Si, Fe–Al defect pair (Feᵢ–Al_Si), charge 0, spin 3/2, about Cs symmetry, nucleus: Si with 3 Si at 2.34 to 2.35 Å, 1 Al at 2.47 Å and 1 Fe at 2.76 Å, 2.76 Å from the atom with the most spin, mean of 2 alike by DD-PBE0 on HSE06 geometries => net spin within the atom's Voronoi cell 0.005 electrons